Relaxed structures from a DFT study of Si on Ga's site at the P core of the Lomer edge dislocation in GaP (F-43m)

They can include metastable forms and reference structures, such as a clean host or a free molecule. Learned potentials proposed many of the starting structures, and made any amorphous part.

The defect in the dipole's cell (Ga279P280Si, charge +1), relaxed in r2SCAN:
560
Lattice="19.1433 -19.3605 -1.9294 19.1434 19.3605 1.9258 0 0 15.4207" pbc="T T T"
Ga 19.17 -17.301 0.002
P 17.377 -15.854 0.007
P 21.175 -15.899 0.009
Ga 23.506 -11.806 -0.01
Ga 15.898 -11.669 -0.01
Ga 19.663 -11.742 -0.005
Ga 12.139 -11.506 -0.003
P 25.497 -10.458 -0.004
P 21.603 -10.386 -0.011
P 10.204 -10.253 -0.001
P 14.072 -10.26 -0.004
P 17.814 -10.338 -0.01
Ga 8.293 -6.411 -0.001
Ga 12.118 -6.414 -0.001
Ga 15.877 -6.317 0.002
Ga 19.59 -6.212 -0.01
Ga 23.442 -6.215 0
Ga 27.376 -6.13 -0.002
Ga 31.321 -6.129 -0.003
P 10.207 -5.16 0
P 6.458 -5.019 -0.002
P 13.96 -5.032 0.003
P 17.655 -4.84 -0.001
P 21.468 -4.827 -0.001
P 25.349 -4.778 0.001
P 33.345 -4.773 -0.003
P 29.347 -4.66 -0.002
Ga 8.999 -1.188 -0.001
Ga 11.42 -1.191 -0.001
Ga 5.324 -0.781 0.002
Ga 15.091 -0.79 -0.002
Ga 1.47 -0.71 0.001
Ga 18.945 -0.712 -0.002
Ga 22.829 -0.668 -0.002
Ga 35.871 -0.67 -0.002
Ga 26.777 -0.577 -0.002
Ga 31.918 -0.577 -0.002
P 18.787 -18.65 1.925
Ga 17.564 -14.507 1.947
Ga 21.417 -14.549 1.946
P 23.415 -13.205 1.918
P 15.828 -12.994 1.919
Ga 10.205 -8.963 1.927
Ga 14.065 -8.969 1.924
Ga 17.84 -8.998 1.907
Ga 21.577 -8.998 1.904
Ga 25.482 -9.03 1.923
P 8.272 -7.702 1.927
P 12.142 -7.705 1.927
P 15.955 -7.641 1.937
P 19.688 -7.583 1.925
P 23.519 -7.629 1.935
P 27.412 -7.569 1.926
Ga 10.207 -3.88 1.927
Ga 6.577 -3.712 1.926
Ga 13.839 -3.717 1.927
Ga 17.464 -3.478 1.925
Ga 21.283 -3.447 1.925
Ga 25.218 -3.374 1.925
Ga 33.476 -3.376 1.925
Ga 29.344 -3.228 1.925
P 8.452 -2.426 1.926
P 11.965 -2.43 1.927
P 4.918 -2.123 1.927
P 15.496 -2.129 1.926
P 19.284 -2.063 1.926
P 23.143 -2.032 1.926
P 35.556 -2.034 1.923
P 27.147 -1.931 1.925
P 31.546 -1.931 1.924
Ga 7.866 1.83 1.927
Ga 12.561 1.829 1.926
Ga 3.885 2.024 1.935
Ga 16.531 2.013 1.926
Ga 20.389 2.06 1.925
Ga 24.173 2.119 1.925
Ga 34.528 2.123 1.929
Ga 27.7 2.573 1.925
Ga 30.999 2.572 1.924
P 10.209 2.983 1.926
P 5.992 3.33 1.926
P 14.427 3.329 1.926
P 18.375 3.44 1.926
P 22.193 3.492 1.926
P 25.758 3.77 1.925
P 32.943 3.771 1.922
P 29.351 4.12 1.925
Ga 8.275 7.412 1.925
Ga 12.15 7.412 1.926
Ga 16.067 7.553 1.926
Ga 19.903 7.588 1.926
Ga 23.649 7.691 1.925
Ga 27.409 7.854 1.925
P 10.209 8.879 1.926
P 14.067 8.902 1.926
P 17.965 8.971 1.926
P 21.737 9.025 1.925
P 25.479 9.101 1.925
Ga 16.108 13.15 1.926
Ga 19.966 13.139 1.926
Ga 23.686 13.054 1.925
P 18.089 14.534 1.925
P 21.9 14.524 1.925
P 19.552 -13.092 1.986
Ga 19.169 -17.314 3.853
P 17.364 -15.879 3.853
P 21.186 -15.927 3.853
Si 19.647 -11.766 3.853
Ga 23.49 -11.837 3.853
Ga 15.903 -11.695 3.854
Ga 12.154 -11.508 3.854
P 25.468 -10.461 3.852
P 17.867 -10.379 3.854
P 21.527 -10.436 3.852
P 10.215 -10.255 3.854
P 14.095 -10.26 3.854
Ga 8.293 -6.412 3.854
Ga 12.118 -6.413 3.854
Ga 15.873 -6.309 3.854
Ga 19.59 -6.209 3.853
Ga 23.444 -6.209 3.852
Ga 27.375 -6.13 3.852
Ga 31.32 -6.13 3.852
P 10.207 -5.16 3.854
P 6.459 -5.02 3.854
P 13.957 -5.027 3.854
P 17.655 -4.838 3.853
P 21.468 -4.825 3.853
P 25.35 -4.776 3.852
P 33.344 -4.774 3.852
P 29.346 -4.661 3.852
Ga 9 -1.19 3.854
Ga 11.421 -1.191 3.854
Ga 5.328 -0.789 3.854
Ga 15.091 -0.79 3.854
Ga 1.471 -0.717 3.855
Ga 18.945 -0.711 3.853
Ga 22.828 -0.668 3.853
Ga 35.868 -0.675 3.852
Ga 26.777 -0.577 3.853
Ga 31.912 -0.581 3.852
P 7.429 0.516 3.854
P 12.991 0.513 3.854
P 3.52 0.668 3.855
P 16.896 0.666 3.853
P 20.77 0.714 3.853
P 24.656 0.785 3.853
P 34.043 0.783 3.85
P 28.23 1.291 3.852
P 30.47 1.293 3.852
Ga 10.214 4.447 3.854
Ga 6.165 4.706 3.853
Ga 14.266 4.712 3.854
Ga 18.163 4.807 3.854
Ga 21.975 4.853 3.853
Ga 25.658 5.093 3.853
Ga 33.031 5.087 3.85
Ga 29.347 5.367 3.853
P 8.25 5.968 3.853
P 12.168 5.967 3.854
P 16.153 6.158 3.854
P 20.016 6.221 3.853
P 23.722 6.366 3.853
P 27.417 6.573 3.852
P 31.282 6.573 3.851
Ga 10.205 10.323 3.854
Ga 14.073 10.332 3.854
Ga 17.96 10.361 3.854
Ga 21.735 10.365 3.853
Ga 25.489 10.394 3.853
P 16.027 11.746 3.854
P 23.61 11.738 3.852
P 12.138 11.794 3.854
P 19.868 11.77 3.853
Ga 18.273 15.907 3.854
Ga 22.094 15.879 3.853
P 20.273 17.298 3.853
P 19.552 -13.092 5.72
P 18.787 -18.65 5.782
Ga 17.563 -14.507 5.76
Ga 21.417 -14.55 5.76
P 23.415 -13.206 5.787
P 15.828 -12.994 5.789
Ga 10.205 -8.963 5.782
Ga 14.065 -8.969 5.784
Ga 17.84 -8.998 5.801
Ga 21.576 -8.998 5.801
Ga 25.482 -9.03 5.781
P 8.272 -7.703 5.781
P 12.142 -7.705 5.78
P 15.955 -7.641 5.771
P 19.688 -7.583 5.781
P 23.518 -7.63 5.77
P 27.412 -7.569 5.779
Ga 10.207 -3.88 5.782
Ga 6.578 -3.713 5.782
Ga 13.839 -3.717 5.781
Ga 17.464 -3.478 5.782
Ga 21.283 -3.447 5.781
Ga 25.218 -3.375 5.78
Ga 33.475 -3.377 5.78
Ga 29.344 -3.228 5.78
P 8.452 -2.426 5.781
P 11.965 -2.431 5.782
P 4.918 -2.124 5.782
P 15.496 -2.129 5.781
P 19.284 -2.063 5.781
P 23.143 -2.032 5.78
P 35.555 -2.036 5.779
P 27.147 -1.931 5.78
P 31.545 -1.932 5.78
Ga 7.869 1.828 5.782
Ga 12.562 1.828 5.782
Ga 3.896 2.007 5.782
Ga 16.532 2.013 5.781
Ga 20.389 2.06 5.781
Ga 24.173 2.119 5.781
Ga 34.514 2.108 5.779
Ga 27.699 2.573 5.78
Ga 30.997 2.572 5.78
P 10.21 2.982 5.782
P 5.995 3.327 5.782
P 14.427 3.329 5.782
P 18.375 3.44 5.781
P 22.193 3.492 5.781
P 25.758 3.77 5.78
P 32.942 3.77 5.78
P 29.35 4.12 5.78
Ga 8.261 7.409 5.782
Ga 12.143 7.412 5.782
Ga 16.065 7.553 5.782
Ga 19.903 7.589 5.781
Ga 23.651 7.691 5.78
Ga 27.415 7.855 5.78
P 10.198 8.879 5.782
P 14.062 8.901 5.781
P 17.964 8.971 5.781
P 21.739 9.025 5.78
P 25.483 9.101 5.78
Ga 16.108 13.149 5.781
Ga 19.966 13.138 5.781
Ga 23.687 13.052 5.78
P 18.088 14.532 5.781
P 21.9 14.522 5.78
Ga 19.17 -17.301 7.705
P 17.377 -15.854 7.7
P 21.175 -15.9 7.697
Ga 23.505 -11.806 7.715
Ga 15.898 -11.669 7.718
Ga 19.663 -11.742 7.711
Ga 12.139 -11.506 7.711
P 25.496 -10.458 7.709
P 21.603 -10.386 7.716
P 10.204 -10.253 7.71
P 14.072 -10.26 7.711
P 17.814 -10.338 7.717
Ga 8.293 -6.412 7.709
Ga 12.118 -6.414 7.708
Ga 15.877 -6.317 7.705
Ga 19.59 -6.212 7.716
Ga 23.442 -6.215 7.705
Ga 27.375 -6.13 7.707
Ga 31.321 -6.13 7.707
P 10.207 -5.16 7.708
P 6.459 -5.02 7.71
P 13.96 -5.032 7.705
P 17.655 -4.84 7.708
P 21.468 -4.827 7.707
P 25.348 -4.779 7.704
P 33.345 -4.774 7.707
P 29.347 -4.661 7.707
Ga 9 -1.19 7.709
Ga 11.421 -1.191 7.709
Ga 5.328 -0.789 7.711
Ga 15.091 -0.79 7.709
Ga 1.471 -0.717 7.71
Ga 18.945 -0.712 7.709
Ga 22.829 -0.668 7.708
Ga 35.868 -0.676 7.707
Ga 26.777 -0.578 7.707
Ga 31.912 -0.581 7.708
P 7.429 0.516 7.71
P 12.991 0.512 7.709
P 3.52 0.668 7.71
P 16.896 0.665 7.708
P 20.77 0.713 7.708
P 24.656 0.785 7.708
P 34.044 0.783 7.708
P 28.23 1.291 7.707
P 30.47 1.293 7.708
Ga 10.214 4.447 7.709
Ga 6.165 4.705 7.711
Ga 14.266 4.712 7.709
Ga 18.163 4.807 7.709
Ga 21.975 4.853 7.708
Ga 25.658 5.092 7.708
Ga 33.031 5.087 7.709
Ga 29.347 5.366 7.708
P 8.25 5.968 7.71
P 12.168 5.967 7.71
P 16.153 6.157 7.709
P 20.016 6.221 7.709
P 23.722 6.366 7.708
P 27.417 6.573 7.708
P 31.282 6.573 7.708
Ga 10.205 10.323 7.709
Ga 14.073 10.332 7.709
Ga 17.96 10.36 7.709
Ga 21.735 10.364 7.708
Ga 25.489 10.394 7.708
P 16.026 11.746 7.709
P 23.611 11.737 7.708
P 12.137 11.794 7.709
P 19.868 11.77 7.708
Ga 18.272 15.905 7.709
Ga 22.094 15.878 7.708
P 20.273 17.296 7.708
P 18.789 -18.641 9.635
Ga 17.583 -14.503 9.635
Ga 21.403 -14.547 9.635
P 23.411 -13.201 9.637
P 19.546 -13.137 9.623
P 15.833 -12.996 9.639
Ga 10.202 -8.961 9.638
Ga 14.062 -8.965 9.639
Ga 17.822 -8.989 9.645
Ga 21.601 -8.989 9.644
Ga 25.489 -9.025 9.637
P 8.27 -7.701 9.638
P 12.138 -7.703 9.637
P 15.945 -7.626 9.637
P 19.69 -7.589 9.637
P 23.533 -7.613 9.636
P 27.419 -7.566 9.635
Ga 10.207 -3.881 9.636
Ga 6.577 -3.712 9.637
Ga 13.841 -3.72 9.634
Ga 17.463 -3.48 9.636
Ga 21.284 -3.449 9.636
Ga 25.218 -3.376 9.633
Ga 33.476 -3.376 9.635
Ga 29.345 -3.228 9.635
P 8.453 -2.426 9.636
P 11.966 -2.433 9.635
P 4.918 -2.124 9.638
P 15.496 -2.13 9.636
P 19.284 -2.065 9.635
P 23.143 -2.033 9.635
P 35.556 -2.034 9.635
P 27.147 -1.932 9.634
P 31.547 -1.931 9.636
Ga 7.867 1.83 9.637
Ga 12.561 1.828 9.637
Ga 3.885 2.024 9.63
Ga 16.531 2.012 9.636
Ga 20.389 2.06 9.636
Ga 24.173 2.119 9.636
Ga 34.528 2.123 9.629
Ga 27.7 2.572 9.635
Ga 30.998 2.572 9.636
P 10.209 2.982 9.637
P 5.992 3.33 9.638
P 14.427 3.328 9.637
P 18.375 3.44 9.636
P 22.193 3.492 9.636
P 25.758 3.77 9.635
P 32.942 3.771 9.637
P 29.35 4.119 9.635
Ga 8.275 7.412 9.639
Ga 12.15 7.412 9.637
Ga 16.067 7.553 9.637
Ga 19.903 7.588 9.636
Ga 23.649 7.691 9.636
Ga 27.409 7.855 9.636
P 10.209 8.879 9.637
P 14.067 8.902 9.637
P 17.965 8.971 9.637
P 21.738 9.025 9.636
P 25.479 9.101 9.636
Ga 16.108 13.149 9.637
Ga 19.966 13.138 9.636
Ga 23.687 13.052 9.636
P 18.089 14.533 9.637
P 21.9 14.522 9.636
Ga 19.172 -17.298 11.564
P 17.369 -15.863 11.564
P 21.185 -15.913 11.563
Ga 19.658 -11.765 11.563
Ga 23.501 -11.802 11.563
Ga 15.902 -11.667 11.564
Ga 12.139 -11.505 11.564
P 25.496 -10.457 11.563
P 21.596 -10.389 11.563
P 10.203 -10.253 11.564
P 14.072 -10.26 11.564
P 17.818 -10.339 11.564
Ga 8.291 -6.41 11.566
Ga 12.116 -6.412 11.564
Ga 15.869 -6.307 11.564
Ga 19.591 -6.214 11.563
Ga 23.451 -6.204 11.563
Ga 27.379 -6.128 11.563
Ga 31.323 -6.129 11.563
P 10.205 -5.159 11.565
P 6.457 -5.018 11.566
P 13.954 -5.025 11.564
P 17.656 -4.84 11.564
P 21.469 -4.826 11.563
P 25.355 -4.772 11.563
P 33.346 -4.772 11.563
P 29.35 -4.659 11.563
Ga 9.001 -1.19 11.564
Ga 11.423 -1.195 11.564
Ga 5.325 -0.782 11.562
Ga 15.091 -0.792 11.564
Ga 1.471 -0.71 11.564
Ga 18.945 -0.714 11.564
Ga 22.829 -0.67 11.563
Ga 35.871 -0.67 11.561
Ga 26.777 -0.579 11.563
Ga 31.917 -0.577 11.562
P 7.431 0.517 11.565
P 12.991 0.511 11.564
P 3.517 0.679 11.561
P 16.896 0.664 11.564
P 20.77 0.712 11.563
P 24.656 0.784 11.563
P 34.05 0.79 11.56
P 28.23 1.29 11.562
P 30.471 1.293 11.563
Ga 10.214 4.448 11.565
Ga 6.16 4.713 11.566
Ga 14.267 4.712 11.564
Ga 18.163 4.807 11.564
Ga 21.975 4.853 11.564
Ga 25.657 5.092 11.563
Ga 33.036 5.093 11.565
Ga 29.346 5.366 11.563
P 8.252 5.968 11.565
P 12.17 5.967 11.565
P 16.153 6.157 11.564
P 20.016 6.221 11.564
P 23.721 6.366 11.563
P 27.415 6.572 11.563
P 31.28 6.572 11.563
Ga 10.21 10.324 11.565
Ga 14.075 10.333 11.565
Ga 17.961 10.361 11.564
Ga 21.734 10.365 11.564
Ga 25.487 10.395 11.563
P 16.028 11.746 11.565
P 23.61 11.738 11.564
P 12.141 11.795 11.565
P 19.868 11.771 11.564
Ga 18.273 15.907 11.564
Ga 22.094 15.879 11.564
P 20.273 17.298 11.564
P 18.789 -18.641 13.493
Ga 17.583 -14.503 13.492
Ga 21.403 -14.547 13.491
P 23.412 -13.201 13.488
P 19.546 -13.137 13.504
P 15.833 -12.996 13.489
Ga 10.202 -8.961 13.492
Ga 14.063 -8.965 13.489
Ga 17.822 -8.989 13.483
Ga 21.601 -8.989 13.481
Ga 25.489 -9.025 13.489
P 8.27 -7.701 13.493
P 12.138 -7.703 13.492
P 15.945 -7.626 13.491
P 19.69 -7.589 13.489
P 23.533 -7.613 13.49
P 27.419 -7.566 13.49
Ga 10.207 -3.881 13.493
Ga 6.575 -3.707 13.493
Ga 13.84 -3.72 13.495
Ga 17.463 -3.48 13.491
Ga 21.284 -3.449 13.49
Ga 25.218 -3.376 13.493
Ga 33.478 -3.374 13.49
Ga 29.346 -3.227 13.491
P 8.452 -2.425 13.492
P 11.966 -2.432 13.495
P 4.916 -2.116 13.493
P 15.496 -2.13 13.492
P 19.284 -2.065 13.492
P 23.143 -2.033 13.491
P 35.558 -2.03 13.49
P 27.148 -1.931 13.492
P 31.549 -1.928 13.491
Ga 7.867 1.832 13.492
Ga 12.561 1.828 13.491
Ga 3.89 2.018 13.493
Ga 16.531 2.012 13.491
Ga 20.389 2.059 13.491
Ga 24.173 2.118 13.491
Ga 34.528 2.121 13.49
Ga 27.699 2.572 13.49
Ga 30.999 2.574 13.49
P 10.21 2.982 13.492
P 5.994 3.331 13.492
P 14.427 3.328 13.492
P 18.375 3.44 13.491
P 22.193 3.492 13.491
P 25.757 3.769 13.49
P 32.943 3.77 13.49
P 29.349 4.119 13.49
Ga 8.275 7.414 13.492
Ga 12.15 7.412 13.492
Ga 16.067 7.553 13.492
Ga 19.903 7.588 13.491
Ga 23.648 7.691 13.491
Ga 27.408 7.854 13.491
P 10.21 8.88 13.492
P 14.068 8.902 13.492
P 17.966 8.971 13.492
P 21.737 9.025 13.491
P 25.478 9.101 13.491
Ga 19.966 13.14 13.492
Ga 23.686 13.054 13.491
Ga 16.109 13.15 13.492
P 18.089 14.534 13.492
P 21.9 14.524 13.492
P 7.429 0.518 15.42
P 12.991 0.513 15.419
P 3.517 0.68 15.425
P 16.896 0.665 15.419
P 20.77 0.713 15.419
P 24.656 0.785 15.419
P 34.05 0.79 15.42
P 28.23 1.291 15.418
P 30.471 1.293 15.418
Ga 10.214 4.448 15.419
Ga 6.16 4.713 15.419
Ga 14.267 4.712 15.419
Ga 18.163 4.807 15.419
Ga 21.975 4.853 15.419
Ga 25.657 5.092 15.418
Ga 33.036 5.093 15.416
Ga 29.346 5.366 15.418
P 8.252 5.968 15.419
P 12.17 5.967 15.419
P 16.153 6.157 15.419
P 20.016 6.221 15.419
P 23.721 6.366 15.418
P 27.415 6.572 15.418
P 31.28 6.572 15.417
Ga 10.21 10.324 15.419
Ga 14.076 10.333 15.419
Ga 17.961 10.361 15.419
Ga 21.734 10.365 15.419
Ga 25.487 10.394 15.418
P 16.028 11.746 15.419
P 23.609 11.738 15.418
P 12.141 11.795 15.42
P 19.868 11.771 15.419
Ga 18.273 15.91 15.419
Ga 22.093 15.883 15.419
P 20.273 17.303 15.419
